rock-salt PbTe (Fm-3m), neutral O interstitial, 32-atom cell, Pb-rich / r²SCAN (remark: doubtful: it includes the strain energy of another functional's geometry) / formation energy: -0.50 eV
FePdSi4 (R-3m, no. 166), neutral Pd_Fe defect, relative to the pure elements, supercell of 24 atoms / r²SCAN / formation energy: 0.41 eV
Sc2InN3 (Immm, no. 71), neutral O_i defect, +2.4% biaxial strain in the (001) plane (cubic {110}), 30-atom supercell, referenced to the pure elements / r2SCAN+rVV10 (remark: doubtful: it includes the strain energy of another functional's geometry) / formation energy: 0.30 eV
ZnInAlO4 (Imma, no. 74), neutral V_In defect, relative to the pure elements, supercell of 28 atoms / GGA-PBEsol / formation energy: 7.80 eV
TiMoS3Se (P3m1, no. 156), neutral Se_S defect (site 1 of 6), relative to the pure elements, supercell of 36 atoms / rev-vdW-DF2 / formation energy: 0.52 eV
ordered Hf0.75Zr0.25O2 (I-42m, no. 121), neutral V_O defect (next to 2 Hf), relative to the pure elements, supercell of 24 atoms / LAK (remark: doubtful: it includes the strain energy of another functional's geometry) / formation energy: 6.56 eV
Heusler LiAg2Sn (Fm-3m), neutral Sn vacancy, 32-atom cell, from the pure elements / MACE-MPA-0 (machine-learned potential) / formation energy: 1.28 eV
ordered CdAs0.5P1.5 (C2, no. 5), neutral Cd_i defect, relative to the pure elements, supercell of 24 atoms / LDA (remark: doubtful: it includes the strain energy of another functional's geometry) / formation energy: 0.93 eV
BaRuNiAs2 (I-4m2, no. 119), neutral V_Ba defect, relative to the pure elements, supercell of 25 atoms / r²SCAN / formation energy: 2.28 eV
Mg3Zn4O7 (R3m, no. 160), neutral V_Mg defect (site 2 of 3), relative to the pure elements, supercell of 42 atoms / r2SCAN+D4 (remark: doubtful: it includes the strain energy of another functional's geometry) / formation energy: 9.10 eV
IrO2 (P42/mnm), neutral N interstitial, 24-atom cell, O-rich / SevenNet-0 (machine-learned potential) / formation energy: 3.45 eV
CaCN2 (R-3m), neutral Cu interstitial, 32-atom cell, from the pure elements / GGA-PBEsol (remark: doubtful: the cell isn't fully relaxed) / formation energy: 3.55 eV
LuLaPt2Bi2 (R3m), neutral Pt vacancy (next to 4 Bi, 1 La and 3 Lu), 24-atom cell, from the pure elements / GGA-PBE / formation energy: 1.84 eV
VIr3 (I4/mmm, no. 139), neutral Ir_V defect, 32-atom supercell, Ir-rich conditions / r²SCAN / formation energy: 0.00 eV
InGaAlP3 (Cm, no. 8), neutral V_Al defect, relative to the pure elements, supercell of 36 atoms / PET-OMat-S+D3(BJ) (machine-learned potential) / formation energy: 4.75 eV
TaNbW5Mo (R3m, no. 160), neutral V_W defect (next to 1 Mo, 1 Nb, 3 Ta and 9 W), relative to the pure elements, supercell of 32 atoms / rVV10 (remark: doubtful: it includes the strain energy of another functional's geometry) / formation energy: 3.30 eV
SnSi5C4Ge2 (P1, no. 1), neutral V_Si defect (site 2 of 5), relative to the pure elements, supercell of 24 atoms / LDA / formation energy: -0.19 eV
TiTaMo2Si8 (C222, no. 21), neutral H_i defect, relative to the pure elements, supercell of 24 atoms / r²SCAN / formation energy: 1.25 eV
In2AsSb (P3m1), neutral In-on-Sb antisite, under +1% of biaxial strain in the (0001) plane, 36-atom cell, from the pure elements / revPBE (remark: doubtful: it includes the strain energy of another functional's geometry) / formation energy: 1.30 eV
YCu (Pm-3m), neutral Cu-on-Y antisite, 32-atom cell, Y-rich / GGA-PBEsol / formation energy: 1.99 eV
PtPdGeSi (Pmc21, no. 26), neutral Pt_Pd defect, relative to the pure elements, supercell of 32 atoms / GGA-PBE / formation energy: -0.23 eV
zinc-blende zirconium monocarbide, neutral V_Zr defect, 32-atom supercell, C-rich conditions / r²SCAN / formation energy: 7.50 eV
In2AlP3 (P3m1), neutral P vacancy (next to 4 In), 24-atom cell, from the pure elements / SevenNet-l3i5 (machine-learned potential) / formation energy: 2.02 eV
tetrapalladium sulfide (Pd4S) (P-421c, no. 114), neutral Pd_S defect, 40-atom supercell, Pd-rich conditions / vdW-DF2 (remark: doubtful: it includes the strain energy of another functional's geometry) / formation energy: 3.45 eV
Hf3S4Se2 (P3m1, no. 156), neutral Se_S defect (site 3 of 4), relative to the pure elements, supercell of 36 atoms / SCAN (remark: doubtful: it includes the strain energy of another functional's geometry) / formation energy: 0.55 eV
Ga3SbAs2 (P3m1, no. 156), neutral Ga_i defect, relative to the pure elements, supercell of 24 atoms / LDA (remark: doubtful: it includes the strain energy of another functional's geometry) / formation energy: 1.41 eV
Al2NP (R3m, no. 160), neutral V_N defect, relative to the pure elements, supercell of 28 atoms / GGA-PBEsol (remark: doubtful) / formation energy: 3.52 eV
ordered Sn0.75Ge0.25O2 (Immm, no. 71), neutral V_O defect (site 3 of 3), relative to the pure elements, supercell of 24 atoms / LDA / formation energy: 4.33 eV
Mg5ZnO6 (Amm2, no. 38), neutral V_Zn defect, relative to the pure elements, supercell of 48 atoms / SevenNet-l3i5 (machine-learned potential) / formation energy: 4.90 eV
Ge3C (P3m1, no. 156), neutral H_i defect, 36-atom supercell, Ge-rich conditions / PET-OMat-S (machine-learned potential) / formation energy: 0.01 eV
In3AlP3As (Pm), neutral P-on-As antisite, 32-atom cell, from the pure elements / LDA (remark: doubtful: it includes the strain energy of another functional's geometry) / formation energy: 0.04 eV
ZrSSe (P3m1, no. 156), neutral S_Se defect (site 2 of 3), relative to the pure elements, supercell of 36 atoms / LDA (remark: doubtful: it includes the strain energy of another functional's geometry) / formation energy: -0.44 eV